{"formula": "BaCaPH", "sg": "#186", "xc": "HISS", "calculated energy band gap [eV]": 2.7}